Calculated properties

Q: What does rev-vdW-DF2 give for the band of the O-H stretch of OH bonded to two Hf (one mode per cell) at the reacting site after the step Hf-O-H* + Hf(NMe2)4 → Hf-O-Hf(NMe2)3* + HNMe2 (earlier: HfCl4 binds at O-H and loses Cl as HCl, then H2O replaces the grafted group's Cl with OH, releasing HCl (three times)) on (101) surface of α-cristobalite SiO2 with 4.9 Q³ silanols/nm² (1.6 nm² surface cell) (remark: not checked against measurements; the product may have lower forms)?
A: The IR intensity per cell with the field normal to the surface is 1.2 km/mol.